DFT results

* tetragonal Zn2SnO4 (space group P4122), substitutional ruthenium impurity at the tin site: DD-RSH-CAM distance from the Ru atom to its nearest neighbour, O (charge +2) 1.85 Å, displacement of the Ru atom from the lattice site (charge +2) 0.09 Å, distance from the Ru atom to its nearest neighbour, O (charge +1) 1.88 Å, displacement of the Ru atom from the lattice site (charge +1) 0.00 Å, distance from the Ru atom to its nearest neighbour, O (charge 0) 1.95 Å, displacement of the Ru atom from the lattice site (charge 0) 0.03 Å